Calculated properties

| Compound | Symmetry | System | Method | Remark | Result |
|---|---|---|---|---|---|
| ordered MgSe0.8Te0.2 | R3m | - | vdW-DF | - | calculated band gap Eg 1.71 eV |
| O3Se | P6322 | - | HSE06 | - | calculated Eg^dir 0.313 eV |
| Mg3Ge2CN6 | C2/m | - | HLE17 | - | calculated band gap Eg 1.82 eV |
| Al3AsN2 | I-4m2 | - | PBEsol | - | lowest zone-center optical phonon frequency (negative if imaginary) 130.8 1/cm |
| Mg2CuSn | P4/mmm | - | PBEsol | - | atomic volume 19.1 Å3/atom |
| KCdP | P63/mmc | - | PBEsol | doubtful | lattice thermal conductivity perpendicular to the c axis at room temperature 3.157 W m⁻¹ K⁻¹ |
| kesterite Cu2GeTe4Zn | - | +2% uniaxial strain along [100], other dimensions held | HISS+SOC | - | calculated band gap Eg 0.75 eV |
| vacancy-ordered double perovskite Br6Rb2Se | - | - | r²SCAN+D3(BJ) | doubtful: it includes the strain energy of another functional's geometry | enthalpy of formation -1.25 eV/atom |
| ordered In0.75Ga0.25Te | R3m | - | LDA | doubtful: the gap is so narrow that the bands may be crossed or inverted | calculated band gap Eg 0.07 eV |
| C4Hf2VW | Pmmm | - | MACE-MPA-0 (machine-learned potential) | - | atomic volume 11.1 Å3/atom |
| Pd3V | Pm-3m | - | HSE06 | not the ground state; doubtful | lowest zone-center optical phonon frequency (negative if imaginary) 115.5 1/cm |
| N3Ti2Zr | P-6m2 | - | GAM | - | atomic volume 10.6 Å3/atom |